Task: estimate the r²SCAN with half a core hole result for an O atom (neighbours Ga at 1.86 Å (which has 5 O), In at 2.08 Å (5 O), In at 2.08 Å (5 O)) in In-Ga-Zn oxide (amorphous, 1:2:1 metal atomic ratio) (defect-free, quenched sample 2, 1 eV broadening, energy scale calibrated to ZnO's measured peak) (remark: not checked against measurements; a learned potential made the glass).
Answer: X-ray absorption cross-section σ at O K-edge peak 1 of 4 0.90 Mb, cross section at the 2nd of 4 maxima in the O K-edge NEXAFS 0.83 Mb, peak absorption cross section σ_peak at the oxygen K edge (3rd peak out of 4) 0.82 Mb and maximum cross-section of the 4th of 4 peaks in the O K-edge absorption spectrum 0.48 Mb

Task: estimate the PBE0-D3(BJ)//ωB97X-D3(BJ) result for the gas-phase dissociative electron attachment e⁻ + GeCl3(OPh) → GeCl3⁻ + OPh (remark: not checked against measurements).
Answer: thermodynamic threshold (T = 0 K) -1.07 eV

Q: What does r²SCAN+rVV10//rev-vdW-DF2 give for CH3CH2CH2CH3 adsorbed on Al-terminated γ-TiAl(110) (remark: the same calculation in rev-vdW-DF2 missed its lab check; the slab's lower magnetic state isn't used)?
A: The ΔE_ads (negative for stable adsorption) is -0.33 eV and the E_f (vs. CH4(g), H2(g)) is 1.89 eV.

Q: What does PBE0-D3(BJ) give for the gas-phase reaction Mo(PhEt)(CO)3 → Mo(PhEt)(CO)2 + CO (PhEt: ethylbenzene) (remark: this method missed its lab check)?
A: The bond dissociation enthalpy, ΔH_298 is 233.6 kJ mol⁻¹ and the ΔrS(298 K, 1 bar) is 157 J/(mol K).

Q: What does PBEsol ΔSCF on r²SCAN+rVV10 geometries give for an N atom (bonded to 2 C and Mo) of intact adsorbed Mo(NMe2)4 on bare Ru(0001) (coverage 0.99 per nm²) (remark: its lab check passed, but had no case like this; the hole is probably overscreened in this small cell; a charge-transfer final state, so the main line may lie higher)?
A: The binding energy E_b of the nitrogen 1s level with respect to the Fermi energy after calibration to one experimental line is 397.95 eV.

Task: estimate the ωB97X-D3(BJ) result for the transition state of the gas-phase reaction SiCl(CH3)3 + Si(NH2)4 → Si(CH3)3(NH2) + SiCl(NH2)3 (singlet path, step 1 of 2; second reactant: a molecular model of an amino group; surface modeled: silicon nitride).
Answer: Si–Cl distance (bond broken in the reaction) 2.32 angstrom, Mayer bond order for the silicon–chlorine bond that undergoes cleavage in the reaction 0.73, Si–N distance (bond broken in the reaction) 1.81 angstrom, Mayer bond order for the silicon–nitrogen bond that undergoes cleavage in the reaction 0.90, Si–N distance (bond formed in the reaction) 2.07 angstrom and Mayer bond order of the new Si–N bond made by the reaction 0.60

Task: estimate the ωB97M-V without VV10//ωB97X-D3(BJ) result for gaseous SF2Cl (name: chlorodifluorosulfur).
Answer: electric dipole moment 0.84 D

Task: estimate the HSE06-D3//r²SCAN+rVV10 result for SiH3(NMe2) adsorbed on fluorinated wurtzite ZnO(10-10), with 11.9 F per nm² (coverage 0.75 per nm², intact) (remark: not checked against measurements; the surface is metastable, as it has a lower form; at best metastable, as a reacted form is lower in r2SCAN+rVV10; a bond of the surface opens).
Answer: binding energy to the surface (negative if bound) -1.32 eV

Task: estimate the PBEsol result for Y-doped, O-deficient tetragonal HfO2 (P42/nmc) with Y on 12.5% of cation sites and compensating vacancies on 3.12% of O sites (stress-free, one quasi-random Hf28Y4O62 cell) (remark: the same calculation in r2SCAN+rVV10 missed its lab check; the tetragonal cell is distorted, and is tetragonal only on average).
Answer: energy difference from the polar Pca2_1 phase, E − E(Pca2_1) -9.3 meV per formula unit

Task: estimate the r²SCAN+rVV10 result for the etch step (*Ge)SiCl3 + Cl(g) → *Ge• + SiCl4(g) (Cl• breaking the last Si-Ge back bond, from the Si side; once the site has reacted with 2 Cl2; Ge in place of three of the site's Si neighbours) on Si(100)-(2×1):Cl with one Cl on each dimer atom (1.18 nm² cell) (remark: this method missed its lab check on barriers; a lower path may exist; includes the strain of a crowded layer; other bonds change too; semilocal DFT tends to lower or remove radicals' barriers).
Answer: barrier for the reverse step, starting from the adsorbed products 4.79 eV

Task: estimate the PBEsol result for Sb_2 on clean monoclinic HfO2(-111) (lowest form found, unreacted with the surface) (remark: the same calculation in r2SCAN+rVV10 missed its lab check).
Answer: island binding energy per atom with respect to well-separated adatoms (> 0 if bound) 1.05 eV, E_detach (one atom to an isolated adatom) 2.10 eV and mean adsorption energy per atom relative to free atoms (positive = exothermic) 2.32 eV

Task: estimate the harmonic transition-state theory on r²SCAN+rVV10//rev-vdW-DF2 result for the reaction TaBr5* + H* → TaBr4* + HBr* on Al-terminated Al3Ta(110) (remark: the same calculation in rev-vdW-DF2 missed its lab check on barriers; close to its periodic image, so may depend on the cell's size; probably too high; only an estimate, as no saddle converged).
Answer: 200 °C forward rate constant per site at unit coverages, log10(k/s⁻¹) 8.7, 300 °C forward rate constant per site at unit coverages, log10(k/s⁻¹) 9.7, 400 °C forward rate constant per site at unit coverages, log10(k/s⁻¹) 10.5 and base-10 logarithm of the per-site reverse rate constant in s⁻¹ at 300 °C and unit coverages 11.9